indium phosphide (InP), complex of nitrogen replacing phosphorus and a phosphorus-on-indium antisite defect, charge 0, C3v symmetry | RPBE at r2SCAN's lattice (remark: further local modes may be missing) | average distance between the defect N and its 3 neighbouring In atoms in a supercell of 64 lattice sites sampled at a single k-point 2.139 angstrom | average distance between the defect P atom and 3 neighboring P atoms (64-site supercell, single k-point) 2.286 angstrom